Relaxed structures from a DFT study of N on O's site near the interface of Al2SiO5 on GaN(0001)

They can include metastable forms and reference structures, such as a clean host or a free molecule. Learned potentials proposed many of the starting structures, and made any amorphous part.

A periodic cell (Al30Ga75H4N76O75Si15, charge +1), relaxed in r2SCAN:
275
Lattice="11.4785 0 0 -0.4415 11.47 0 0.5053 -0.5656 23.5528" pbc="T T T"
N 3.586 0.924 0.044
N 0.998 10.136 0.047
N 0.471 1.663 0.071
N 2.702 3.962 0.087
N 8.073 5.553 0.083
N 10.286 7.843 0.065
N 7.246 8.612 0.06
N 9.384 10.873 0.087
Ga 8.459 0.724 0.512
Ga 5.382 1.495 0.509
Ga 7.571 3.732 0.564
Ga 4.51 4.516 0.594
Ga 1.424 5.294 0.639
Ga 9.876 6.004 0.627
Ga 3.64 7.535 0.58
Ga 5.856 9.837 0.59
Ga 2.812 10.562 0.624
Ga 2.244 2.194 0.708
Ga 10.686 3.001 0.663
Ga 6.708 6.833 0.655
Ga 0.593 8.326 0.66
Ga 8.947 9.084 0.742
Ga -0.33 11.379 0.737
N 8.464 0.685 2.491
N 5.392 1.442 2.487
N 7.592 3.735 2.526
N 5.843 9.879 2.547
N 2.286 2.19 2.63
N 10.682 2.974 2.604
N 4.507 4.495 2.559
N 1.424 5.291 2.587
N 9.823 6.034 2.579
N 6.721 6.808 2.6
N 3.612 7.557 2.554
N 0.562 8.328 2.592
N 2.752 10.616 2.576
N 8.946 9.1 2.654
N -0.351 11.376 2.652
Ga 6.711 0.188 3.192
Ga 3.64 0.925 3.219
Ga 8.904 2.462 3.195
Ga 5.827 3.223 3.181
Ga 2.746 3.995 3.213
Ga 11.139 4.759 3.23
Ga 8.044 5.518 3.199
Ga 4.943 6.281 3.192
Ga 10.273 7.813 3.243
Ga 7.155 8.593 3.226
Ga 4.075 9.339 3.201
Ga 9.343 10.899 3.249
Ga 0.521 1.699 3.274
Ga 1.876 7.055 3.253
Ga 0.996 10.11 3.255
N 5.821 3.217 5.138
N 4.935 6.279 5.143
N 6.71 0.177 5.154
N 3.62 0.927 5.177
N 0.521 1.694 5.221
N 8.911 2.452 5.151
N 2.733 3.983 5.168
N 11.136 4.745 5.175
N 8.041 5.513 5.153
N 1.856 7.053 5.196
N 10.261 7.826 5.185
N 7.147 8.59 5.174
N 4.061 9.344 5.16
N 0.974 10.116 5.201
N 9.347 10.894 5.197
Ga 8.463 0.689 5.839
Ga 5.382 1.444 5.81
Ga 2.296 2.206 5.832
Ga 10.665 2.972 5.824
Ga 7.585 3.724 5.783
Ga 4.5 4.498 5.79
Ga 1.42 5.26 5.819
Ga 9.815 6.031 5.782
Ga 6.698 6.791 5.773
Ga 3.633 7.557 5.81
Ga 0.545 8.335 5.846
Ga 8.919 9.094 5.808
Ga 5.818 9.863 5.809
Ga 2.742 10.612 5.835
Ga 11.56 -0.094 5.851
N 7.576 3.717 7.731
N 4.489 4.491 7.741
N 9.832 6.035 7.717
N 6.688 6.784 7.716
N 11.544 -0.1 7.819
N 8.459 0.688 7.807
N 5.366 1.439 7.763
N 2.277 2.2 7.801
N 10.652 2.97 7.787
N 1.418 5.257 7.768
N 3.63 7.547 7.754
N 0.552 8.348 7.8
N 8.921 9.089 7.76
N 5.805 9.856 7.765
N 2.727 10.605 7.799
Ga 8.05 5.519 8.286
Ga 7.144 8.564 8.349
Ga 6.681 0.165 8.408
Ga 3.61 0.916 8.421
Ga 0.494 1.694 8.416
Ga 5.807 3.232 8.394
Ga 2.743 3.995 8.423
Ga 11.13 4.757 8.391
Ga 4.931 6.261 8.406
Ga 1.875 7.043 8.402
Ga 10.257 7.812 8.382
Ga 4.044 9.311 8.438
Ga 9.324 10.861 8.445
Ga 8.886 2.483 8.452
Ga 0.969 10.13 8.484
N 8.091 5.545 10.175
N 5.793 3.224 10.333
N 1.883 7.038 10.332
N 10.29 7.809 10.327
N 7.14 8.555 10.282
N 6.654 0.16 10.377
N 3.589 0.911 10.388
N 0.459 1.692 10.388
N 2.74 3.996 10.397
N 11.142 4.754 10.354
N 4.936 6.239 10.366
N 4.03 9.281 10.391
N 9.272 10.859 10.428
N 8.867 2.511 10.461
N 0.952 10.164 10.509
Ga 6.732 6.76 10.818
Ga 5.349 1.461 10.945
Ga 2.248 2.204 10.903
Ga 9.795 6.039 10.896
Ga 0.572 8.307 10.945
Ga 5.809 9.801 10.926
Ga 11.455 -0.073 11.049
Ga 8.391 0.707 10.998
Ga 10.655 3.007 11.006
Ga 7.526 3.88 11.007
Ga 1.426 5.288 10.973
Ga 8.89 9.008 11.007
Ga 4.527 4.493 11.098
Ga 3.634 7.497 11.125
Ga 2.79 10.591 11.114
H 8.961 8.67 12.503
O 6.926 6.208 12.571
N 6.991 4.596 12.694
O 5.915 9.628 12.717
O 5.295 1.647 12.849
O 2.153 2.091 12.778
O 9.796 5.759 12.788
O 0.984 8.175 12.754
O 11.016 0.359 12.921
O 8.169 0.824 12.904
O 11.033 3.157 12.927
O 1.182 5.429 12.881
O 3.552 7.046 12.891
O 3.335 10.574 12.888
O 4.106 4.147 12.963
Al 0.537 1.77 13.54
Al 11.131 4.838 13.494
Al 3.761 2.301 13.625
Al 8.213 5.573 13.676
Al 6.7 1.233 13.83
Al 2.164 6.619 13.796
Al 9.486 0.084 13.903
O 8.084 9.983 14.116
Si 0.592 8.816 14.174
Si 6.428 9.788 14.18
O 10.528 8.921 14.449
O 1.358 10.208 14.438
Si 2.86 10.861 14.379
Si 4.341 4.788 14.47
O 3.384 0.96 14.728
O 8.099 7.054 14.788
O 6.376 -0.248 14.887
O 8.761 4.471 14.931
Al 8.921 8.622 14.909
O 7.08 2.397 15.005
O 5.566 5.654 14.986
O 2.973 5.502 15.111
O 1.165 7.532 15.088
O 0.687 1.667 15.219
O 4.129 3.269 15.17
O 5.994 8.653 15.22
O 11.228 5.219 15.289
O 9.61 0.68 15.484
Al 6.471 7.014 15.541
O 3.592 10.32 15.817
Si 9.811 4.717 16.051
Al 0.149 6.729 16.438
Si 6.71 2.461 16.534
O 8.781 9.189 16.498
Al 5.631 -0.383 16.596
Al 1.102 0.811 16.597
Al 3.657 2.37 16.736
O 5.359 1.493 16.783
O 10.138 3.321 16.855
Al 2.788 4.994 16.932
O 0.796 10.557 16.878
Al 9.528 1.389 17.008
O 1.787 3.462 16.951
O 9.73 6.091 16.967
O 6.622 3.915 17.172
O 2.718 0.964 17.342
O 1.496 6.135 17.422
O 6.699 6.838 17.37
O 11.205 8.107 17.436
Al 2.692 10.627 17.398
O 7.804 1.636 17.498
O 3.916 6.635 17.644
O 6.584 10.224 17.639
Al 0.265 3.213 17.723
O 4.022 3.871 17.756
Si 8.172 9.73 17.837
O 11.331 1.366 17.9
Si 0.426 9.405 17.979
Al 8.511 6.74 18.213
O 2.066 9.041 18.189
O 4.259 10.806 18.18
O 9.376 -0.282 18.278
Si 5.358 6.934 18.403
Al 2.422 7.299 18.437
Al 5.59 4.078 18.57
O 8.311 8.418 18.821
O 11.305 4.123 19.133
O 5.151 8.347 19.114
Al 5.51 10.106 19.182
O 11.253 10.17 19.205
Al 10.775 0.137 19.278
O 8.806 5.312 19.253
Al 7.547 1.724 19.372
O 9.165 2.549 19.427
O 5.589 5.658 19.394
O 6.198 2.804 19.603
Si 9.758 4.09 19.657
O 7.1 0.059 19.935
O 2.078 6.946 20.041
O 10.687 0.9 20.914
O 5.353 10.011 21.057
O 1.748 -0.379 21.3
O 7.659 1.965 21.322
O 1.413 2.567 21.311
O 10.118 3.812 21.28
O 2.34 4.722 21.309
O 9.392 7.316 21.286
O 8.049 9.863 21.337
O 4.606 2.582 21.399
O 4.086 6.674 21.439
O 6.354 7.526 21.373
O 2.935 9.022 21.369
Si 6.228 2.92 21.519
O 6.654 4.473 21.464
O 0.27 6.014 21.459
Si 2.449 6.35 21.488
O 0.244 8.639 21.453
Si 6.753 10.796 21.48
Al 9.435 2.137 21.552
Al 0.464 4.233 21.595
Al 5.7 5.905 21.577
Al 4.616 8.454 21.608
Al 7.941 8.151 21.718
Al 0.839 0.987 21.773
Al 3.054 3.194 21.796
Si 1.527 9.586 21.827
Si 10.876 7.311 21.861
H 4.036 0.356 22.576
H 8.546 5.005 22.616
H 9.898 10.23 22.621
N 7.174 -0.343 23.251
N 9.464 1.933 23.437
N 6.315 2.693 23.412
N 2.336 6.524 23.358
N 11.694 4.168 23.523
N 5.482 5.727 23.546
N 4.631 8.741 23.527

A periodic cell (Al30Ga75H4N76O75Si15, charge +3), relaxed in r2SCAN:
275
Lattice="11.4785 0 0 -0.4415 11.47 0 0.5053 -0.5656 23.5528" pbc="T T T"
N 4.989 6.32 0.012
N 3.608 0.945 0.053
N 0.481 1.687 0.06
N 2.711 3.987 0.097
N 8.082 5.582 0.093
N 10.296 7.874 0.067
N 7.262 8.63 0.096
N 1.018 10.161 0.054
N 9.402 10.899 0.099
Ga 8.486 0.757 0.518
Ga 5.404 1.52 0.51
Ga 7.584 3.762 0.566
Ga 4.517 4.544 0.599
Ga 1.436 5.323 0.635
Ga 9.888 6.035 0.623
Ga 3.651 7.562 0.589
Ga 5.874 9.864 0.604
Ga 2.83 10.586 0.626
Ga 2.258 2.215 0.697
Ga 10.702 3.029 0.654
Ga 6.717 6.853 0.671
Ga 0.605 8.354 0.658
Ga -0.309 11.406 0.73
Ga 8.968 9.113 0.752
N 8.488 0.716 2.504
N 5.416 1.471 2.499
N 7.613 3.77 2.538
N 2.311 2.219 2.628
N 10.704 3.008 2.606
N 4.527 4.529 2.573
N 1.444 5.326 2.592
N 9.838 6.069 2.587
N 6.739 6.837 2.622
N 3.633 7.589 2.576
N 0.578 8.358 2.602
N 5.865 9.907 2.567
N 2.775 10.643 2.591
N 8.965 9.129 2.668
N -0.328 11.404 2.655
Ga 6.733 0.215 3.188
Ga 3.662 0.956 3.208
Ga 0.545 1.732 3.249
Ga 8.927 2.496 3.184
Ga 5.848 3.255 3.173
Ga 2.764 4.027 3.196
Ga 11.159 4.797 3.215
Ga 8.065 5.552 3.202
Ga 4.963 6.313 3.197
Ga 1.895 7.088 3.25
Ga 10.29 7.844 3.241
Ga 7.176 8.622 3.229
Ga 4.1 9.369 3.206
Ga 1.018 10.139 3.249
Ga 9.366 10.928 3.239
N 5.847 3.253 5.144
N 6.735 0.2 5.166
N 3.65 0.961 5.185
N 0.554 1.732 5.204
N 8.938 2.488 5.153
N 2.759 4.025 5.164
N 11.16 4.796 5.171
N 8.064 5.556 5.174
N 4.964 6.319 5.166
N 1.881 7.093 5.209
N 10.276 7.863 5.199
N 7.173 8.621 5.193
N 4.096 9.377 5.189
N 1.003 10.147 5.217
N 9.373 10.919 5.197
Ga 11.582 -0.048 5.812
Ga 8.491 0.718 5.806
Ga 5.416 1.478 5.787
Ga 2.325 2.25 5.799
Ga 10.704 3.017 5.78
Ga 7.611 3.763 5.764
Ga 4.524 4.535 5.774
Ga 1.446 5.297 5.804
Ga 9.84 6.07 5.782
Ga 6.724 6.831 5.785
Ga 3.655 7.59 5.809
Ga 0.556 8.362 5.833
Ga 8.936 9.129 5.809
Ga 5.856 9.887 5.817
Ga 2.774 10.648 5.817
N 10.714 3.025 7.741
N 7.613 3.757 7.73
N 4.519 4.538 7.739
N 9.856 6.084 7.741
N 11.566 -0.042 7.79
N 8.489 0.709 7.782
N 5.413 1.472 7.761
N 2.321 2.254 7.784
N 1.45 5.304 7.767
N 6.717 6.831 7.763
N 3.653 7.585 7.78
N 0.544 8.376 7.812
N 8.926 9.131 7.793
N 5.86 9.869 7.819
N 2.767 10.641 7.828
Ga 8.961 2.504 8.342
Ga 8.08 5.557 8.275
Ga 6.725 0.198 8.393
Ga 3.65 0.987 8.359
Ga 0.54 1.751 8.376
Ga 5.833 3.275 8.356
Ga 2.775 4.049 8.411
Ga 11.166 4.801 8.374
Ga 4.958 6.295 8.409
Ga 1.885 7.085 8.39
Ga 10.244 7.861 8.399
Ga 7.188 8.581 8.427
Ga 4.098 9.337 8.408
Ga 0.964 10.167 8.388
Ga 9.362 10.909 8.414
N 8.125 5.555 10.195
N 0.529 1.759 10.342
N 8.996 2.5 10.31
N 5.827 3.274 10.307
N 11.179 4.817 10.35
N 1.876 7.11 10.334
N 6.706 0.173 10.382
N 3.637 0.979 10.377
N 2.779 4.063 10.397
N 4.95 6.28 10.395
N 10.223 7.889 10.399
N 0.955 10.209 10.425
N 9.336 10.919 10.421
N 7.194 8.526 10.488
N 4.084 9.33 10.46
Ga 2.763 10.648 10.729
Ga 7.651 3.784 10.772
Ga 8.458 0.771 10.934
Ga 5.407 1.5 10.93
Ga 2.285 2.284 10.907
Ga 9.829 6.071 10.899
Ga 6.742 6.645 10.893
Ga 0.549 8.368 10.898
Ga 11.527 0.02 11.025
Ga 10.724 3.052 10.985
Ga 1.458 5.348 10.982
Ga 5.861 9.844 10.969
Ga 4.544 4.517 11.126
Ga 3.617 7.52 11.113
Ga 8.941 9.161 11.07
N 7.515 3.986 12.633
O 6.711 5.375 12.583
O 0.414 8.348 12.683
O 11.145 0.46 12.848
O 8.286 1.067 12.807
O 5.401 1.711 12.809
O 2.211 2.159 12.765
O 9.769 5.804 12.781
O 11.081 3.227 12.905
O 1.231 5.492 12.884
O 3.531 7.085 12.858
O 6.237 9.673 12.866
O 4.218 4.109 13
H 7.236 9.739 13.029
O 8.794 9.763 13.218
Al 7.026 2.257 13.405
Al 11.158 4.917 13.47
Al 0.609 1.848 13.552
Al 3.817 2.135 13.638
Al 8.196 5.478 13.64
O 3.827 9.862 13.621
Al 9.556 0.113 13.699
Al 2.352 6.455 13.904
Si 0.538 8.661 14.211
Si 5.322 9.65 14.28
O 1.301 10.075 14.422
O 3.347 0.701 14.497
O 7.902 7.107 14.479
Si 4.403 4.599 14.559
Al 8.901 8.597 14.65
Si 2.821 10.613 14.66
O 8.65 4.548 15.016
O 5.689 5.392 15.014
O 1.386 7.484 14.992
O 10.607 8.293 14.95
O 7.087 2.304 15.077
O 5.446 8.271 15.054
O 5.774 10.909 15.15
O 0.768 1.723 15.228
O 4.085 3.086 15.185
O 11.183 5.289 15.23
O 3.087 5.404 15.174
O 9.659 0.628 15.316
Al 6.392 6.914 15.489
Si 9.803 4.77 16.04
O 8.32 9.406 16.031
O 3.425 10.298 16.158
Al 11.51 6.917 16.33
Al 1.09 0.851 16.627
Si 6.702 2.431 16.59
Al 5.572 -0.328 16.77
O 10.147 3.366 16.792
Al 9.504 1.285 16.874
O 5.321 1.536 16.889
Al 3.623 2.47 16.9
O 9.692 6.168 16.907
O 1.81 3.527 17.039
Al 2.762 5.097 17.029
O 0.757 10.616 16.962
O 6.658 3.897 17.205
O 1.418 6.251 17.34
O 6.636 6.846 17.314
O 2.689 1.041 17.406
O 7.827 1.606 17.505
O 11.194 8.174 17.531
Si 8.095 9.764 17.568
Al 11.708 3.258 17.708
O 3.838 6.688 17.689
O 6.516 10.254 17.707
Al 2.645 10.73 17.7
O 4.057 3.981 17.779
O 11.277 1.41 17.859
O 9.423 -0.317 18.023
Si 0.366 9.484 18.084
Al 8.485 6.732 18.155
Si 5.316 6.976 18.396
Al 2.309 7.369 18.446
O 1.993 9.139 18.384
O 4.241 10.931 18.408
O 8.41 8.461 18.487
Al 5.639 4.127 18.597
O 11.279 4.165 19.117
O 5.167 8.381 19.133
Al 10.67 0.198 19.233
O 8.782 5.335 19.22
Al 5.538 10.132 19.265
O 11.175 10.258 19.29
Al 7.55 1.753 19.396
O 5.607 5.714 19.388
O 9.15 2.583 19.451
O 6.188 2.817 19.616
Si 9.742 4.126 19.657
O 7.199 0.071 19.973
O 2.078 6.941 20.048
O 10.655 0.937 20.894
O 5.399 10.042 21.109
O 1.774 -0.35 21.304
O 7.653 2.005 21.348
O 1.403 2.592 21.31
O 10.113 3.862 21.283
O 2.349 4.741 21.327
O 9.402 7.34 21.277
O 4.606 2.585 21.422
O 6.372 7.55 21.393
O 2.96 9.049 21.379
O 8.089 9.852 21.357
Si 6.222 2.94 21.536
O 6.637 4.496 21.465
O 0.28 6.039 21.475
Si 2.46 6.368 21.497
O 4.095 6.702 21.453
O 0.268 8.662 21.456
Si 6.813 10.81 21.512
Al 9.43 2.184 21.552
Al 0.466 4.26 21.599
Al 5.704 5.935 21.59
Al 4.635 8.48 21.625
Al 0.825 1.002 21.747
Al 3.052 3.207 21.802
Al 7.958 8.153 21.768
Si 1.548 9.614 21.828
Si 10.889 7.34 21.857
H 4.062 0.377 22.585
H 8.555 5.035 22.625
H 9.909 10.252 22.632
N 7.212 -0.32 23.276
N 9.476 1.966 23.444
N 6.323 2.723 23.433
N 2.35 6.55 23.372
N 11.703 4.198 23.531
N 4.65 8.765 23.548

A periodic cell (Al30Ga75H4N76O75Si15, charge +2, net moment 1 μB), relaxed in HSE06:
275
Lattice="11.4785 0 0 -0.4415 11.47 0 0.5053 -0.5656 23.5528" pbc="T T T"
N 4.968 6.293 0.021
N 3.577 0.924 0.055
N 0.464 1.662 0.085
N 2.697 3.961 0.101
N 8.063 5.55 0.099
N 10.277 7.841 0.079
N 7.238 8.605 0.082
N 0.988 10.135 0.063
N 9.374 10.87 0.1
Ga 8.451 0.721 0.516
Ga 5.374 1.493 0.51
Ga 7.564 3.729 0.571
Ga 4.503 4.511 0.604
Ga 1.417 5.294 0.643
Ga 9.866 6.003 0.637
Ga 3.626 7.537 0.59
Ga 5.848 9.834 0.598
Ga 2.801 10.564 0.633
Ga 2.236 2.193 0.717
Ga 10.677 2.999 0.668
Ga 6.702 6.828 0.674
Ga 0.584 8.325 0.668
Ga -0.341 11.379 0.744
Ga 8.94 9.083 0.753
N 8.455 0.681 2.498
N 5.384 1.438 2.493
N 7.584 3.73 2.536
N 2.277 2.187 2.639
N 10.673 2.971 2.611
N 4.5 4.49 2.57
N 1.415 5.288 2.594
N 9.813 6.031 2.591
N 6.713 6.803 2.618
N 3.602 7.555 2.564
N 0.552 8.325 2.601
N 5.835 9.876 2.556
N 2.743 10.613 2.586
N 8.937 9.096 2.665
N -0.361 11.373 2.66
Ga 6.702 0.184 3.193
Ga 3.631 0.922 3.219
Ga 8.896 2.457 3.196
Ga 5.819 3.217 3.182
Ga 2.736 3.991 3.211
Ga 11.131 4.755 3.229
Ga 8.036 5.512 3.204
Ga 4.933 6.277 3.193
Ga 10.264 7.809 3.246
Ga 7.146 8.591 3.231
Ga 4.066 9.336 3.201
Ga 0.512 1.695 3.273
Ga 1.865 7.053 3.253
Ga 0.986 10.107 3.257
Ga 9.334 10.896 3.251
N 5.813 3.211 5.145
N 4.925 6.274 5.149
N 6.701 0.172 5.159
N 3.612 0.921 5.181
N 0.512 1.686 5.223
N 8.902 2.444 5.159
N 2.722 3.977 5.171
N 11.126 4.74 5.177
N 8.032 5.506 5.164
N 1.845 7.049 5.199
N 10.252 7.82 5.191
N 7.138 8.585 5.183
N 4.052 9.341 5.164
N 0.965 10.111 5.206
N 9.339 10.886 5.202
Ga 11.55 -0.1 5.848
Ga 8.455 0.678 5.833
Ga 5.373 1.436 5.804
Ga 2.287 2.198 5.822
Ga 10.659 2.965 5.814
Ga 7.576 3.715 5.778
Ga 4.489 4.491 5.778
Ga 1.409 5.256 5.809
Ga 9.809 6.027 5.777
Ga 6.688 6.786 5.765
Ga 3.621 7.555 5.8
Ga 0.535 8.331 5.842
Ga 8.911 9.089 5.806
Ga 5.807 9.857 5.804
Ga 2.732 10.607 5.83
N 7.568 3.706 7.742
N 4.473 4.483 7.736
N 9.825 6.03 7.719
N 6.679 6.776 7.72
N 3.617 7.545 7.748
N 11.533 -0.109 7.822
N 8.452 0.672 7.807
N 5.357 1.429 7.765
N 2.268 2.189 7.798
N 10.649 2.962 7.783
N 1.404 5.253 7.763
N 0.541 8.344 7.8
N 8.911 9.079 7.765
N 5.795 9.85 7.766
N 2.716 10.599 7.799
Ga 8.048 5.515 8.258
Ga 7.133 8.562 8.336
Ga 6.674 0.157 8.401
Ga 3.599 0.906 8.413
Ga 0.488 1.684 8.407
Ga 8.891 2.46 8.421
Ga 5.787 3.22 8.366
Ga 2.722 3.985 8.397
Ga 11.121 4.748 8.379
Ga 4.912 6.257 8.374
Ga 1.862 7.039 8.387
Ga 10.251 7.808 8.377
Ga 4.033 9.308 8.429
Ga 9.319 10.849 8.444
Ga 0.961 10.124 8.478
N 8.086 5.529 10.169
N 5.763 3.223 10.331
N 4.919 6.227 10.348
N 1.874 7.032 10.32
N 10.285 7.799 10.331
N 7.123 8.534 10.28
N 6.648 0.152 10.374
N 3.582 0.905 10.384
N 0.452 1.681 10.385
N 8.871 2.486 10.445
N 2.707 3.985 10.377
N 11.127 4.744 10.351
N 4.022 9.276 10.386
N 9.264 10.839 10.438
N 0.944 10.159 10.508
Ga 6.707 6.739 10.74
Ga 7.516 3.813 10.847
Ga 5.338 1.44 10.946
Ga 2.239 2.19 10.896
Ga 9.8 6.03 10.888
Ga 0.571 8.304 10.939
Ga 5.796 9.793 10.925
Ga 11.448 -0.081 11.049
Ga 8.385 0.684 10.998
Ga 10.659 2.995 11.002
Ga 4.458 4.488 11.036
Ga 1.409 5.288 10.955
Ga 8.876 8.989 11.005
Ga 3.617 7.497 11.104
Ga 2.781 10.584 11.11
O 6.958 5.994 12.533
H 8.889 8.585 12.497
N 7.266 4.646 12.606
O 1.019 8.169 12.746
O 5.936 9.634 12.715
O 5.314 1.653 12.844
O 2.17 2.129 12.774
O 9.812 5.752 12.802
O 11.021 0.38 12.917
O 8.174 0.851 12.899
O 11.043 3.162 12.921
O 4.23 4.161 12.943
O 1.202 5.428 12.868
O 3.57 7.027 12.865
O 3.333 10.576 12.881
Al 0.557 1.779 13.539
Al 11.167 4.833 13.494
Al 3.781 2.299 13.623
Al 6.709 1.238 13.839
Al 8.314 5.642 13.786
Al 2.173 6.636 13.771
Al 9.494 0.13 13.907
O 8.1 10.018 14.097
Si 0.608 8.812 14.161
Si 6.444 9.808 14.175
O 10.538 8.911 14.395
O 1.374 10.195 14.439
Si 2.87 10.862 14.376
Si 4.354 4.806 14.462
O 3.389 0.962 14.709
O 8.091 7.116 14.77
O 6.391 -0.237 14.886
O 5.619 5.662 14.912
Al 8.941 8.678 14.905
O 7.072 2.419 15
O 8.736 4.509 15.017
O 3.001 5.525 15.098
O 1.17 7.525 15.068
O 0.703 1.669 15.213
O 4.126 3.287 15.15
O 6.009 8.67 15.21
O 11.228 5.224 15.28
O 9.609 0.723 15.484
Al 6.465 7.037 15.559
O 3.609 10.335 15.81
Si 9.843 4.728 16.089
Al 0.169 6.748 16.437
Si 6.723 2.469 16.538
O 8.802 9.245 16.483
Al 5.645 -0.371 16.599
Al 1.13 0.84 16.601
Al 3.68 2.388 16.735
O 5.372 1.503 16.77
O 10.165 3.336 16.877
Al 2.797 5.004 16.934
O 0.836 10.587 16.882
Al 9.537 1.38 17.033
O 1.792 3.477 16.954
O 9.768 6.117 16.977
O 6.618 3.918 17.173
O 2.747 0.988 17.335
O 1.511 6.152 17.414
O 6.706 6.843 17.361
O 11.232 8.144 17.397
Al 2.711 10.645 17.392
O 7.811 1.649 17.504
O 3.926 6.644 17.637
O 6.601 10.238 17.644
Al 0.283 3.217 17.747
O 4.033 3.884 17.742
Si 8.188 9.748 17.833
O 11.35 1.374 17.903
Si 0.454 9.427 17.969
Al 8.536 6.744 18.226
O 2.085 9.052 18.183
O 4.277 10.814 18.172
O 9.392 -0.263 18.278
Si 5.366 6.936 18.402
Al 2.438 7.311 18.441
Al 5.595 4.082 18.575
O 8.337 8.425 18.791
O 5.17 8.353 19.097
O 11.319 4.119 19.154
O 8.829 5.309 19.242
Al 5.519 10.108 19.185
O 11.268 10.182 19.19
Al 10.792 0.146 19.286
Al 7.547 1.732 19.392
O 9.172 2.55 19.433
O 5.596 5.663 19.379
O 6.192 2.806 19.609
Si 9.77 4.085 19.664
O 7.105 0.059 19.956
O 2.088 6.943 20.037
O 10.692 0.907 20.918
O 5.346 10.004 21.055
O 1.737 -0.381 21.319
O 7.657 1.988 21.325
O 1.414 2.57 21.33
O 10.121 3.817 21.287
O 2.333 4.724 21.326
O 9.388 7.31 21.305
O 8.034 9.842 21.349
O 4.602 2.588 21.408
O 6.34 7.525 21.397
O 2.921 9.015 21.392
Si 6.219 2.927 21.527
O 6.625 4.483 21.474
O 0.294 6.03 21.481
Si 2.428 6.354 21.497
O 4.072 6.675 21.458
O 0.233 8.643 21.47
Si 6.745 10.779 21.489
Al 9.435 2.142 21.559
Al 0.467 4.237 21.613
Al 5.681 5.912 21.625
Al 4.603 8.456 21.631
Al 7.932 8.137 21.746
Al 0.839 0.991 21.788
Al 3.052 3.199 21.81
Si 1.516 9.586 21.845
Si 10.873 7.314 21.878
H 4.024 0.357 22.59
H 8.533 5.003 22.634
H 9.888 10.224 22.636
N 7.167 -0.347 23.255
N 9.456 1.93 23.445
N 6.31 2.692 23.419
N 2.328 6.524 23.372
N 11.684 4.17 23.536
N 4.621 8.743 23.544
